Calculated properties

- monoclinic AlBP2 (C2/m): rev-vdW-DF2 average distance from the P site to its first coordination shell 1.999 Å